## Li8Cd(301) surface (I4/mmm)
r2SCAN results
surface energy: 0.56 J/m²